DFT results

| crystal | symmetry | system | theory | remark | result |
|---|---|---|---|---|---|
| Al3Au2CuHf3 | #157 | neutral antisite aluminum on the hafnium sublattice, relative to the pure elements, supercell of 27 atoms | DFT (r2SCAN) | - | formation energy 0.99 eV |
| Ti2Ga | I4/mmm | neutral Ti-on-Ga antisite, 27-atom cell | hybrid DFT (HSE06) | - | density of states within about 0.4 eV of the Fermi level 0.511 states/eV per atom |
| HfS2SnTe2 | #10 | - | PET-OMat-S (machine-learned potential) | doubtful: it includes the strain energy of another functional's geometry | formation energy -0.63 eV/atom |
| Pt2Te3 | #166 | - | rSCAN | - | density of states within about 0.4 eV of the Fermi level 0.297 states/eV per atom |